Simulation summary

- Ta2CN (#156), (0001) in-plane biaxial strain of -1%: r2SCAN DOS within ~0.2 eV of EF 0.528 states/eV per atom, mean Fermi speed 3.695 10⁵ m/s, ΔE vs. the undeformed cell 2.643 meV atom⁻¹, average of the two in-plane principal stresses (tension taken as positive) -3.099 GPa
- ordered SnS0.5Se0.5 (#25), uniaxial [010] strain of -0.5%: PBEsol maximum first-shell S–neighbour separation r_max 3.089 Å, mean transverse strain ε_trans 0.039 %
- MgSiO3 (#161), (0001) in-plane biaxial strain of -2.4%: PBE0@PBE computed bandgap energy 8.2 eV; vs measured: unstrained MgSiO3 (enstatite, Pbca): band gap 8.8 eV (300 K, normal-incidence specular reflectance)
- ordered Sr0.5Ca0.5RuO3 (#121): LDA (remark: doubtful: it includes the strain energy of another functional's geometry) ΔEf -2.2 eV/atom
- 3R-InCuO2, (11-20) in-plane biaxial strain of +1.6%: r2SCAN ΔE vs. the undeformed cell 5.845 meV atom⁻¹, average of the two in-plane principal stresses (tension taken as positive) 4.410 GPa
- ordered GaTe0.5Se0.5 (#160): PBE+D3(BJ) bulk modulus B 29 GPa
- ZrHf2S6 (#148), (0001) in-plane biaxial strain of +2%: PBE+D3(BJ) strain component in the direction normal to (0001) -0.824 %
- Ga3P2As (#9): PET-OMat-S (machine-learned potential) V/N 22 Å³ per atom
- CsCl-type CsI (Pm-3m), at 2 GPa: GW (G0W0@PBE) computed minimum direct energy gap 5.828 eV; vs measured: CsI (Pm-3m) at ambient pressure: band gap 6.4 eV (host lattice of activated phosphor)
- Ag (#166), uniaxial [1-100] strain of +3%: PBEsol (remark: doubtful) ΔE vs. the undeformed cell 4.943 meV atom⁻¹
- Sb2Te3, ultrathin sheet, -1.6% uniaxial strain along the shortest lattice vector: PBE frequency of the lowest Γ-point optical mode (negative values denote imaginary frequencies) 44.67 cm^-1
- Ti3Lu4O12 (#148), (0001)-plane biaxial strain: -3%, cell clamped out of plane: mBJ computed minimum direct energy gap 4.122 eV
- Ga3BSb4 (#160): PBE DOS within ~0.2 eV of EF 0.049 states/eV per atom
- cubic AlLaO3, using the YAlO3 cell parameters: r2SCAN computed minimum direct energy gap 4.212 eV; vs measured: unstrained AlLaO3 (perovskite, R-3c): band gap 5.6 eV
- ordered VW0.5Mo0.5Te4 (#156), (0001)-plane biaxial strain: +1%, cell clamped out of plane: PBE magnetic moment 0.2 Bohr magnetons per atom
- alpha-MgH2 (#136), pressure: 16 GPa: r2SCAN harmonic mean of the directional hole effective masses 0.957 m0